Simulation summary

non-crystalline InGaZnO4, Ga atom (bonded to 4 O; 3.86 Å from the defect) at interstitial H (charge -1; as H on metal; nearest metals Zn at 1.6 Å, Zn at 1.7 Å, Zn at 3.0 Å, Ga at 3.1 Å and Zn at 3.2 Å) by r²SCAN (remark: not checked against measurements; a learned potential made the glass; usually not the lowest form at this charge; without the cell's charged background, about 0.2 eV higher per unit of positive charge; with the core hole its sign may differ) => Ga 1s binding energy shift in the initial-state approximation, relative to the Ga mean in the pristine film 0.16 eV, Ga 1s binding energy shift in the initial-state approximation, relative to the same atom without the defect 0.01 eV